Calculated properties

Q: What does PBE+D3 give for CdGeO<sub>2</sub>Br<sub>2</sub> (Pmm2, #25) (at 1.5 GPa)?
A: The theoretical energy band gap is 0.00 eV.